Simulation summary

amorphous form of InGaZnO4, O atom (bonded to 1 In and 2 Ga; to 2 In and 2 Ga without the defect; 2.78 Å from the defect) at interstitial H (charge -1; as a hydroxyl; nearest metals Zn at 2.3 Å, Ga at 2.4 Å, Zn at 2.6 Å, Ga at 2.7 Å and Zn at 2.7 Å) / LAK on r2SCAN geometries (remark: such values missed their lab check; a learned potential made the glass; the structure isn't a minimum in HSE06; it may ionize in a larger cell; metals trap two of the electrons, and in HSE06 such forms are almost never as stable as charge +1; includes a lasting rearrangement of the glass) / quadrupole coupling C_Q of ¹⁷O 3.82 MHz